Calculated properties

- substitutional chlorine impurity (Cl_O) in amorphous InGaZnO4, Fermi level at the conduction band minimum, against ½Cl2 and ½O2: hybrid DFT (HSE06) (remark: a learned potential made the glass; not checked against measurements) SD of E_form over sites (charge state +1) 0.60 eV
- F interstitial in amorphous In-Zn-O (In:Zn = 1:1), Fermi level at the conduction band minimum, against ½F2: HISS (remark: a learned potential made the glass; not checked against measurements) SD of E_form over sites (charge state -1) 0.33 eV
- O vacancy occupied by a single H atom in amorphous In-Ga-Zn-O (In:Ga:Zn = 3:2:1), Fermi level at the conduction band minimum, against ½O2 and ½H2: DD-PBE0 (remark: a learned potential made the glass; not checked against measurements) SD of E_form over sites (charge state +1) 0.29 eV